compound & symmetry & case & functional & result \\
\hline
Zr$_{5}$CN$_{4}$(100) & C2/m, No. 12 & 9.3 Å thick film & DFT (PBEsol) & DOS within ~0.2 eV of E$_{F}$ 0.344 states/eV per atom \\
ordered Sn$_{0.5}$Ge$_{0.5}$Se(110) & Cmc2$_{1}$, No. 36 & 8.3 Å thick film & DFT (PBE) & E$_{vac}$ − E$_{CBM}$ 3.83 eV \\